DFT results

## ordered AgI0.5Br0.5 [Imma, No. 74]
PET-OMAD-S (machine-learned potential) results
energy relative to the P4/nmm ordering: -1.582 meV/atom

## Nb2CN [P4/mmm, No. 123]
DFT (r2SCAN) results
energy relative to the P4/nmm ordering: -0.318 meV/atom

## AuGaTe2 [P4/mmm], P4/mmm order with 50% unlike pairs
DFT (PBE) results
remark: doubtful
energy relative to the P4/nmm ordering: -2.957 meV/atom

## ordered Sn0.5Ge0.5O [Imma, No. 74]
rev-vdW-DF2 results
energy relative to the P4/nmm ordering: -6.475 meV/atom